{"formula": "rhombohedral Sn3Ge2CPb2", "sg": "No. 160", "xc": "hybrid DFT (HSE06)", "remark": "doubtful: the cell and its end members may not have kept one structure", "Sn3Ge3Pb2–Sn3C3Pb2 mixing energy (R3m endmembers as reference) [meV per atom]": 156.3}